crystal & system & theory & remark & result \\
\hline
dicobalt hexacarbonyl tert-butylacetylene adsorbed on α-cristobalite SiO2(101) with 2.4 OSiMe3 and 2.4 OH per nm² & coverage 0.61 per nm², intact & r²SCAN+rVV10 & one of several forms of this termination & min. nonbonded d(C···H), C in adsorbate, H in surface 2.66 angstrom \\
propene adsorbed on hydroxylated α-Al2O3(0001), with 15.3 bridging OH per nm² & coverage 0.73 per nm², intact & r²SCAN+rVV10 & - & min. nonbonded d(C···H), C in adsorbate, H in surface 2.39 angstrom \\
CO on an amorphous Si$_{2}$N$_{2}$O substrate functionalized with NH$_{2}$ (1.7/nm²), OH (3.4/nm²) and NH (3.4/nm²) & coverage 0.85 per nm², intact & r²SCAN+rVV10 & one small patch, and a learned potential made the glass; the surface is metastable, as it has a lower form; at best metastable, as a reacted form is lower in r2SCAN+rVV10 & min. nonbonded d(C···H), C in adsorbate, H in surface 2.62 angstrom; largest C-O bond length change upon adsorption 0.000 angstrom \\
C2H6 adsorbed on amorphous Si3N4 with 4.3 NH2 and 4.3 NH per nm² & coverage 0.86 per nm², intact & r²SCAN+rVV10 & one small patch, and a learned potential made the glass; the surface is metastable, as it has a lower form & min. nonbonded d(C···H), C in adsorbate, H in surface 2.44 angstrom; largest C-H bond length change upon adsorption 0.004 angstrom; largest change in C-C bond length on adsorption 0.000 angstrom \\
adsorbed CH$_{4}$ on Si(111):H with every surface Si site bearing one H & coverage 0.87 per nm², intact & r²SCAN+rVV10 & - & min. nonbonded d(C···H), C in adsorbate, H in surface 3.04 angstrom; largest C-H bond length change upon adsorption 0.001 angstrom \\